Calculated properties

Compound	Case	Method	Remark	Closest H···S contact, H of the molecule to S of an inhibitor [Å]	Elevation of the precursor's Ru above the highest non-hydrogen atom of the undisturbed layer [Å]	q_Bader of the adsorbed molecule [e]
model Ru native oxide: disordered RuO₂ overlayer on Ru(0001), 3.8 OH per nm²	bis(ethylcyclopentadienyl)ruthenium adsorbed on a full inhibitor layer of butanethiol (bound by BuSH + OH* → C4H9S* + H2O; 3.8 per nm²), 1.57 nm² supercell	r²SCAN+rVV10	one patch of a glass that a learned potential made	2.83	0.2	0.00